## BaCr2Se4 (space group No. 59)
r2SCAN+rVV10 results
shear modulus of elasticity: 25.7 GPa
E: 66.4 GPa
Poisson's ratio σ: 0.29
ρ: 5.14 g/cc
bulk modulus (K): 52.8 GPa
universal elastic anisotropy index: 0.55

## In4MgSr (space group No. 71)
r2SCAN results
interband contribution to ε2 at 3 eV: 12
interband contribution to ε2 at 5 eV: 3.2